Relaxed structures from a DFT study of interstitial C at the 1/2⟨110⟩ 60° dislocation in Ir (Fm-3m)

They can include metastable forms and reference structures, such as a clean host or a free molecule. Learned potentials proposed many of the starting structures, and made any amorphous part.

The defect in the dipole's cell (CIr630), relaxed in PBEsol with the first 420 atoms held:
631
Lattice="41.2196 0 -0.6772 1.2199 26.5685 0.7014 0 0 8.1259" pbc="T T T"
Ir 24.336 1.26 -0.314
Ir 26.027 3.374 -0.24
Ir 32.51 5.323 -0.163
Ir 27.737 5.492 -0.171
Ir 22.82 5.698 -0.175
Ir 37.247 5.254 -0.142
Ir 34.148 7.5 -0.118
Ir 38.822 7.468 -0.115
Ir 29.502 7.641 -0.119
Ir 24.94 7.872 -0.109
Ir 20.484 8.04 -0.073
Ir 40.367 9.702 -0.11
Ir 31.114 9.81 -0.072
Ir 26.536 10.019 -0.053
Ir 16.011 7.983 0.024
Ir 21.998 10.23 -0.01
Ir 28.119 12.183 -0.007
Ir 23.564 12.403 0.025
Ir 17.475 10.246 0.074
Ir 19.005 12.484 0.07
Ir 25.146 14.57 0.064
Ir 15.953 14.682 0.139
Ir 20.551 14.695 0.09
Ir 22.118 16.889 0.12
Ir 12.946 10.178 0.213
Ir 14.444 12.432 0.158
Ir 11.351 14.57 0.23
Ir 23.715 19.074 0.159
Ir 25.382 21.24 0.206
Ir 11.497 7.925 0.259
Ir 9.859 12.287 0.304
Ir 23.893 25.694 0.313
Ir 8.376 9.992 0.387
Ir 5.27 12.09 0.448
Ir 6.76 14.384 0.36
Ir 2.274 7.549 0.544
Ir 6.922 7.704 0.468
Ir 3.773 9.811 0.503
Ir 2.463 0.949 0.604
Ir 3.997 3.19 0.607
Ir 0.762 5.301 0.563
Ir 5.506 5.436 0.586
Ir 7.292 1.122 0.678
Ir 8.803 3.365 0.669
Ir 10.305 5.602 0.677
Ir 12.145 1.304 0.775
Ir 17.028 1.386 0.948
Ir 13.699 3.519 0.879
Ir 21.9 1.357 1.022
Ir 18.641 3.585 1.041
Ir 26.766 1.15 1.052
Ir 28.447 3.265 1.122
Ir 23.597 3.489 1.104
Ir 15.245 5.711 1.092
Ir 34.88 5.274 1.2
Ir 39.614 5.263 1.228
Ir 30.131 5.398 1.186
Ir 25.317 5.599 1.183
Ir 20.22 5.746 1.175
Ir 36.484 7.469 1.239
Ir 41.159 7.496 1.235
Ir 31.819 7.558 1.235
Ir 27.206 7.746 1.238
Ir 18.258 8.008 1.315
Ir 22.705 7.995 1.259
Ir 33.421 9.737 1.276
Ir 28.818 9.905 1.289
Ir 24.265 10.141 1.319
Ir 19.733 10.259 1.379
Ir 25.842 12.299 1.363
Ir 21.284 12.469 1.398
Ir 27.432 14.466 1.405
Ir 22.851 14.649 1.43
Ir 6.988 25.452 1.382
Ir 13.752 7.978 1.495
Ir 15.216 10.219 1.49
Ir 16.726 12.467 1.462
Ir 13.652 14.636 1.533
Ir 18.251 14.704 1.465
Ir 24.428 16.827 1.468
Ir 15.171 16.891 1.512
Ir 19.802 16.921 1.481
Ir 12.038 19.034 1.535
Ir 16.707 19.131 1.51
Ir 21.382 19.122 1.511
Ir 8.789 21.141 1.481
Ir 13.537 21.285 1.504
Ir 18.272 21.353 1.531
Ir 10.291 23.387 1.456
Ir 15.081 23.522 1.514
Ir 11.82 25.629 1.454
Ir 12.154 12.372 1.579
Ir 9.054 14.484 1.645
Ir 10.546 16.768 1.584
Ir 7.398 18.868 1.626
Ir 23.007 21.306 1.554
Ir 24.653 23.467 1.613
Ir 19.867 23.557 1.579
Ir 16.652 25.742 1.564
Ir 21.483 25.749 1.647
Ir 9.222 7.81 1.74
Ir 10.664 10.097 1.656
Ir 7.565 12.187 1.735
Ir 5.95 16.577 1.71
Ir 26.309 25.604 1.682
Ir 6.079 9.893 1.807
Ir 4.466 14.286 1.794
Ir 1.602 3.119 1.934
Ir 3.131 5.362 1.928
Ir 4.603 7.618 1.871
Ir 1.461 9.747 1.895
Ir 2.972 12.011 1.86
Ir 4.875 1.031 1.997
Ir 6.399 3.274 1.99
Ir 7.892 5.521 1.958
Ir 9.719 1.218 2.072
Ir 11.224 3.461 2.081
Ir 14.583 1.353 2.225
Ir 19.468 1.397 2.347
Ir 16.165 3.555 2.34
Ir 12.782 5.647 2.277
Ir 24.336 1.26 2.395
Ir 21.138 3.581 2.435
Ir 26.027 3.374 2.469
Ir 32.51 5.323 2.546
Ir 27.737 5.492 2.538
Ir 17.706 5.741 2.507
Ir 22.82 5.698 2.534
Ir 37.247 5.254 2.567
Ir 34.148 7.5 2.59
Ir 38.822 7.468 2.594
Ir 29.502 7.641 2.589
Ir 24.94 7.872 2.6
Ir 20.484 8.04 2.636
Ir 40.367 9.702 2.598
Ir 31.114 9.81 2.636
Ir 16.011 7.983 2.732
Ir 26.536 10.019 2.656
Ir 21.998 10.23 2.698
Ir 28.119 12.183 2.702
Ir 23.564 12.403 2.733
Ir 17.475 10.246 2.783
Ir 19.005 12.484 2.778
Ir 25.146 14.57 2.772
Ir 15.953 14.682 2.848
Ir 20.551 14.695 2.799
Ir 17.486 16.921 2.847
Ir 22.118 16.889 2.828
Ir 6.395 21.055 2.807
Ir 11.166 21.22 2.848
Ir 7.888 23.301 2.78
Ir 12.688 23.464 2.837
Ir 9.407 25.544 2.772
Ir 12.946 10.178 2.922
Ir 14.444 12.432 2.867
Ir 11.351 14.57 2.938
Ir 12.857 16.839 2.896
Ir 9.711 18.96 2.923
Ir 14.371 19.093 2.871
Ir 19.045 19.142 2.863
Ir 23.715 19.074 2.867
Ir 25.382 21.24 2.915
Ir 15.905 21.333 2.87
Ir 20.639 21.343 2.898
Ir 17.475 23.554 2.904
Ir 14.233 25.7 2.857
Ir 11.497 7.925 2.968
Ir 9.859 12.287 3.013
Ir 8.244 16.68 2.993
Ir 22.258 23.529 2.953
Ir 23.893 25.694 3.022
Ir 19.07 25.762 2.969
Ir 8.376 9.992 3.096
Ir 6.76 14.384 3.069
Ir 6.922 7.704 3.177
Ir 3.773 9.811 3.212
Ir 5.27 12.09 3.156
Ir 2.463 0.949 3.312
Ir 3.997 3.19 3.316
Ir 0.762 5.301 3.272
Ir 5.506 5.436 3.295
Ir 2.274 7.549 3.253
Ir 7.292 1.122 3.386
Ir 8.803 3.365 3.377
Ir 10.305 5.602 3.386
Ir 12.145 1.304 3.484
Ir 13.699 3.519 3.587
Ir 17.028 1.386 3.657
Ir 21.9 1.357 3.731
Ir 18.641 3.585 3.749
Ir 26.766 1.15 3.761
Ir 28.447 3.265 3.831
Ir 23.597 3.489 3.813
Ir 15.245 5.711 3.801
Ir 34.88 5.274 3.908
Ir 39.614 5.263 3.937
Ir 30.131 5.398 3.894
Ir 25.317 5.599 3.892
Ir 20.22 5.746 3.883
Ir 36.484 7.469 3.947
Ir 41.159 7.496 3.944
Ir 31.819 7.558 3.943
Ir 27.206 7.746 3.947
Ir 18.258 8.008 4.023
Ir 22.705 7.995 3.968
Ir 33.421 9.737 3.985
Ir 28.818 9.905 3.998
Ir 24.265 10.141 4.028
Ir 19.733 10.259 4.088
Ir 25.842 12.299 4.071
Ir 21.284 12.469 4.106
Ir 27.432 14.466 4.114
Ir 22.851 14.649 4.139
Ir 6.988 25.452 4.091
Ir 13.752 7.978 4.203
Ir 15.216 10.219 4.199
Ir 16.726 12.467 4.17
Ir 13.652 14.636 4.241
Ir 18.251 14.704 4.174
Ir 24.428 16.827 4.177
Ir 15.171 16.891 4.221
Ir 19.802 16.921 4.19
Ir 12.038 19.034 4.244
Ir 16.707 19.132 4.218
Ir 21.382 19.122 4.219
Ir 8.789 21.141 4.19
Ir 13.537 21.285 4.213
Ir 18.272 21.353 4.239
Ir 10.291 23.387 4.164
Ir 15.081 23.522 4.222
Ir 11.82 25.629 4.163
Ir 12.154 12.372 4.288
Ir 10.546 16.768 4.292
Ir 7.398 18.868 4.335
Ir 23.007 21.306 4.263
Ir 24.653 23.467 4.322
Ir 19.867 23.557 4.287
Ir 16.652 25.742 4.273
Ir 9.222 7.81 4.449
Ir 10.664 10.097 4.365
Ir 7.565 12.187 4.444
Ir 9.054 14.484 4.353
Ir 5.95 16.577 4.419
Ir 26.309 25.604 4.39
Ir 21.483 25.749 4.355
Ir 6.079 9.893 4.516
Ir 4.466 14.286 4.503
Ir 1.602 3.119 4.642
Ir 3.131 5.362 4.637
Ir 4.603 7.618 4.579
Ir 1.461 9.747 4.604
Ir 2.972 12.011 4.569
Ir 4.875 1.031 4.705
Ir 6.399 3.274 4.699
Ir 7.892 5.521 4.667
Ir 9.719 1.218 4.78
Ir 11.224 3.461 4.79
Ir 14.583 1.353 4.933
Ir 16.165 3.555 5.048
Ir 12.782 5.647 4.985
Ir 24.336 1.26 5.103
Ir 19.468 1.397 5.056
Ir 21.138 3.581 5.144
Ir 26.027 3.374 5.178
Ir 27.737 5.492 5.246
Ir 17.706 5.741 5.216
Ir 22.82 5.698 5.243
Ir 32.51 5.323 5.254
Ir 37.247 5.254 5.275
Ir 34.148 7.5 5.299
Ir 38.822 7.468 5.302
Ir 29.502 7.641 5.298
Ir 24.94 7.872 5.308
Ir 20.484 8.04 5.344
Ir 40.367 9.702 5.307
Ir 31.114 9.81 5.345
Ir 16.011 7.983 5.441
Ir 26.536 10.019 5.365
Ir 21.998 10.23 5.407
Ir 28.119 12.183 5.411
Ir 23.564 12.403 5.442
Ir 17.475 10.246 5.492
Ir 19.005 12.484 5.487
Ir 25.146 14.57 5.481
Ir 20.551 14.695 5.508
Ir 22.118 16.889 5.537
Ir 6.395 21.055 5.516
Ir 7.888 23.301 5.489
Ir 12.688 23.464 5.546
Ir 9.407 25.544 5.481
Ir 12.946 10.178 5.63
Ir 14.444 12.432 5.576
Ir 11.351 14.57 5.647
Ir 15.953 14.682 5.556
Ir 12.857 16.839 5.605
Ir 17.486 16.921 5.556
Ir 9.711 18.96 5.631
Ir 14.371 19.093 5.58
Ir 19.045 19.142 5.572
Ir 23.715 19.074 5.576
Ir 11.166 21.22 5.557
Ir 25.382 21.24 5.623
Ir 15.905 21.333 5.579
Ir 20.639 21.343 5.607
Ir 17.475 23.554 5.613
Ir 14.233 25.7 5.565
Ir 11.497 7.925 5.676
Ir 9.859 12.287 5.722
Ir 8.244 16.68 5.702
Ir 22.258 23.529 5.662
Ir 23.893 25.694 5.73
Ir 19.07 25.762 5.678
Ir 8.376 9.992 5.804
Ir 6.76 14.384 5.778
Ir 6.922 7.704 5.885
Ir 3.773 9.811 5.921
Ir 5.27 12.09 5.865
Ir 2.463 0.949 6.021
Ir 3.997 3.19 6.024
Ir 0.762 5.301 5.981
Ir 5.506 5.436 6.003
Ir 2.274 7.549 5.961
Ir 7.292 1.122 6.095
Ir 8.803 3.365 6.086
Ir 10.305 5.602 6.094
Ir 12.145 1.304 6.192
Ir 13.699 3.519 6.296
Ir 17.028 1.386 6.366
Ir 21.9 1.357 6.439
Ir 26.766 1.15 6.47
Ir 28.447 3.265 6.539
Ir 23.597 3.489 6.521
Ir 18.641 3.585 6.458
Ir 15.245 5.711 6.509
Ir 34.88 5.274 6.617
Ir 39.614 5.263 6.645
Ir 30.131 5.398 6.603
Ir 25.317 5.599 6.6
Ir 20.22 5.746 6.592
Ir 36.484 7.469 6.656
Ir 41.159 7.496 6.652
Ir 31.819 7.558 6.652
Ir 27.206 7.746 6.655
Ir 18.258 8.008 6.732
Ir 22.705 7.995 6.677
Ir 33.421 9.737 6.694
Ir 28.818 9.905 6.707
Ir 24.265 10.141 6.737
Ir 19.733 10.259 6.796
Ir 25.842 12.299 6.78
Ir 21.284 12.469 6.815
Ir 27.432 14.466 6.823
Ir 22.851 14.649 6.848
Ir 6.988 25.452 6.799
Ir 13.752 7.978 6.912
Ir 15.216 10.219 6.908
Ir 16.726 12.467 6.879
Ir 18.251 14.704 6.882
Ir 24.428 16.827 6.886
Ir 15.171 16.891 6.929
Ir 19.802 16.921 6.899
Ir 16.707 19.132 6.927
Ir 21.382 19.122 6.928
Ir 8.789 21.141 6.899
Ir 13.537 21.285 6.922
Ir 18.272 21.353 6.948
Ir 10.291 23.387 6.873
Ir 15.081 23.522 6.931
Ir 11.82 25.629 6.871
Ir 12.154 12.372 6.997
Ir 13.652 14.636 6.95
Ir 10.546 16.768 7.001
Ir 7.398 18.868 7.043
Ir 12.038 19.034 6.952
Ir 23.007 21.306 6.971
Ir 24.653 23.467 7.03
Ir 19.867 23.557 6.996
Ir 16.652 25.742 6.982
Ir 10.664 10.097 7.074
Ir 9.054 14.484 7.062
Ir 5.95 16.577 7.128
Ir 26.309 25.604 7.099
Ir 21.483 25.749 7.064
Ir 9.222 7.81 7.158
Ir 6.079 9.893 7.224
Ir 7.565 12.187 7.153
Ir 4.466 14.286 7.211
Ir 3.131 5.362 7.346
Ir 4.603 7.618 7.288
Ir 1.461 9.747 7.313
Ir 2.972 12.011 7.277
Ir 4.875 1.031 7.414
Ir 1.602 3.119 7.351
Ir 6.399 3.274 7.407
Ir 7.892 5.521 7.376
Ir 9.719 1.218 7.489
Ir 11.224 3.461 7.498
Ir 14.583 1.353 7.642
Ir 12.782 5.647 7.694
Ir 19.468 1.397 7.765
Ir 16.165 3.555 7.757
Ir 21.138 3.581 7.852
Ir 17.706 5.741 7.925
Ir 6.395 21.055 8.225
Ir 7.888 23.301 8.198
Ir 9.407 25.544 8.19
Ir 12.857 16.839 8.313
Ir 17.486 16.921 8.265
Ir 9.711 18.96 8.34
Ir 14.371 19.093 8.289
Ir 19.045 19.142 8.28
Ir 11.166 21.22 8.266
Ir 15.905 21.333 8.287
Ir 20.639 21.343 8.316
Ir 12.688 23.464 8.254
Ir 17.475 23.554 8.321
Ir 14.233 25.7 8.274
Ir 8.244 16.68 8.411
Ir 22.258 23.529 8.371
Ir 19.07 25.762 8.387
Ir 34.019 0.859 -0.254
Ir 29.183 1.051 -0.292
Ir 38.853 0.847 -0.17
Ir 35.646 3.045 -0.185
Ir 30.855 3.173 -0.223
Ir 40.425 3.068 -0.125
Ir 35.733 9.691 -0.085
Ir 37.293 11.891 -0.066
Ir 38.829 14.117 -0.057
Ir 40.347 16.357 -0.082
Ir 41.824 18.591 -0.087
Ir 32.691 11.985 -0.033
Ir 34.27 14.157 0
Ir 29.71 14.351 0.036
Ir 35.838 16.325 0.025
Ir 31.295 16.519 0.079
Ir 26.732 16.739 0.107
Ir 37.359 18.515 0.065
Ir 32.896 18.691 0.138
Ir 28.349 18.905 0.156
Ir 34.668 20.745 0.2
Ir 30.096 21.058 0.21
C 36.555 21.098 0.242
Ir 40.363 20.87 0.34
Ir 31.856 23.185 0.279
Ir 27.041 23.384 0.268
Ir 28.721 25.506 0.338
Ir 3.669 16.475 0.439
Ir 36.848 23.072 0.35
Ir 33.564 25.292 0.363
Ir 2.176 14.203 0.511
Ir 41.834 23.084 0.526
Ir 38.521 25.197 0.467
Ir 0.673 11.946 0.551
Ir 36.426 0.819 1.137
Ir 31.603 0.949 1.076
Ir 33.256 3.09 1.146
Ir 38.032 3.04 1.196
Ir 41.109 14.148 1.249
Ir 38.051 9.677 1.259
Ir 34.99 11.921 1.307
Ir 39.592 11.905 1.262
Ir 30.402 12.075 1.335
Ir 36.552 14.103 1.331
Ir 38.094 16.329 1.339
Ir 3.986 20.987 1.349
Ir 2.147 25.292 1.287
Ir 31.99 14.251 1.374
Ir 33.563 16.405 1.412
Ir 39.576 18.6 1.385
Ir 5.487 23.212 1.392
Ir 29.021 16.637 1.451
Ir 35.137 18.529 1.466
Ir 30.635 18.795 1.504
Ir 26.04 18.997 1.513
Ir 37.933 20.824 1.6
Ir 32.419 20.957 1.588
Ir 27.73 21.153 1.563
Ir 34.291 23.065 1.647
Ir 29.436 23.286 1.628
Ir 31.137 25.404 1.703
Ir 2.844 18.651 1.838
Ir 39.413 23.023 1.818
Ir 36.017 25.186 1.754
Ir 0.053 0.893 1.918
Ir 1.394 16.396 1.875
Ir 40.928 25.24 1.885
Ir 29.182 1.053 2.416
Ir 38.838 0.837 2.539
Ir 34.022 0.858 2.456
Ir 35.645 3.045 2.524
Ir 30.855 3.172 2.486
Ir 1.527 20.932 2.5
Ir 40.421 3.064 2.584
Ir 35.733 9.69 2.623
Ir 37.293 11.889 2.642
Ir 40.349 16.354 2.625
Ir 41.823 18.592 2.624
Ir 32.691 11.986 2.676
Ir 38.829 14.113 2.653
Ir 34.269 14.156 2.709
Ir 29.712 14.355 2.745
Ir 35.838 16.325 2.739
Ir 3.061 23.13 2.674
Ir 4.568 25.362 2.698
Ir 31.299 16.523 2.788
Ir 26.731 16.739 2.816
Ir 37.333 18.57 2.794
Ir 32.904 18.688 2.845
Ir 28.349 18.905 2.865
Ir 34.856 20.814 2.92
Ir 30.082 21.056 2.93
Ir 31.849 23.189 2.989
Ir 27.04 23.385 2.977
Ir 28.72 25.507 3.046
Ir 3.669 16.474 3.147
Ir 5.111 18.755 3.073
Ir 40.372 20.872 3.068
Ir 36.748 22.911 3.06
Ir 33.568 25.295 3.072
Ir 2.177 14.203 3.219
Ir 41.84 23.08 3.243
Ir 38.456 25.164 3.17
Ir 0.673 11.947 3.259
Ir 36.426 0.816 3.846
Ir 31.605 0.949 3.785
Ir 38.03 3.039 3.906
Ir 33.253 3.098 3.854
Ir 38.051 9.677 3.968
Ir 34.99 11.92 4.016
Ir 39.593 11.902 3.972
Ir 30.402 12.075 4.043
Ir 36.552 14.098 4.039
Ir 41.11 14.146 3.958
Ir 38.096 16.332 4.039
Ir 2.147 25.292 3.996
Ir 31.99 14.25 4.082
Ir 33.566 16.41 4.121
Ir 39.572 18.595 4.085
Ir 3.987 20.99 4.053
Ir 5.495 23.213 4.1
Ir 29.021 16.636 4.159
Ir 35.13 18.545 4.174
Ir 30.636 18.792 4.21
Ir 26.038 18.996 4.221
Ir 37.892 20.833 4.294
Ir 32.468 20.961 4.271
Ir 27.721 21.154 4.273
Ir 29.442 23.29 4.337
Ir 34.309 23.059 4.353
Ir 31.14 25.408 4.411
Ir 2.85 18.65 4.542
Ir 39.37 23.015 4.516
Ir 36.016 25.183 4.462
Ir 0.051 0.892 4.625
Ir 1.395 16.396 4.584
Ir 40.924 25.237 4.593
Ir 29.182 1.053 5.127
Ir 38.837 0.836 5.245
Ir 34.022 0.859 5.16
Ir 35.645 3.045 5.233
Ir 30.855 3.173 5.194
Ir 1.595 20.938 5.223
Ir 40.421 3.064 5.292
Ir 35.733 9.69 5.332
Ir 40.349 16.357 5.334
Ir 41.827 18.595 5.327
Ir 37.294 11.89 5.351
Ir 32.692 11.986 5.385
Ir 38.829 14.117 5.359
Ir 34.269 14.159 5.418
Ir 35.839 16.328 5.441
Ir 3.078 23.141 5.385
Ir 4.577 25.365 5.406
Ir 29.712 14.355 5.454
Ir 31.298 16.522 5.496
Ir 26.731 16.739 5.524
Ir 37.335 18.571 5.491
Ir 32.902 18.687 5.551
Ir 28.349 18.905 5.573
Ir 34.862 20.81 5.614
Ir 30.079 21.054 5.613
Ir 40.389 20.873 5.73
Ir 36.738 22.905 5.722
Ir 31.85 23.189 5.697
Ir 27.04 23.385 5.685
Ir 5.11 18.754 5.784
Ir 33.567 25.296 5.78
Ir 28.721 25.507 5.755
Ir 2.176 14.203 5.928
Ir 3.669 16.475 5.857
Ir 41.841 23.087 5.941
Ir 38.45 25.159 5.878
Ir 0.673 11.946 5.969
Ir 31.603 0.949 6.494
Ir 36.424 0.816 6.553
Ir 38.031 3.04 6.615
Ir 33.256 3.09 6.563
Ir 38.051 9.677 6.677
Ir 34.99 11.922 6.724
Ir 39.592 11.905 6.68
Ir 36.552 14.103 6.747
Ir 41.109 14.148 6.666
Ir 38.096 16.331 6.744
Ir 2.151 25.294 6.701
Ir 30.402 12.075 6.751
Ir 31.989 14.251 6.792
Ir 33.563 16.407 6.829
Ir 39.582 18.604 6.787
Ir 3.981 20.989 6.761
Ir 5.491 23.212 6.811
Ir 29.021 16.636 6.868
Ir 35.131 18.539 6.881
Ir 30.636 18.795 6.917
Ir 26.039 18.996 6.93
Ir 37.914 20.798 6.967
Ir 32.413 20.949 6.953
Ir 27.729 21.153 6.982
Ir 29.436 23.286 7.046
Ir 34.292 23.062 7.06
Ir 31.137 25.404 7.118
Ir 39.423 23.023 7.214
Ir 36.005 25.184 7.165
Ir 0.054 0.893 7.333
Ir 1.394 16.397 7.293
Ir 2.845 18.652 7.255
Ir 40.936 25.244 7.299
Ir 1.529 20.936 7.92
Ir 3.064 23.13 8.094
Ir 4.568 25.362 8.115
Ir 5.108 18.755 8.491
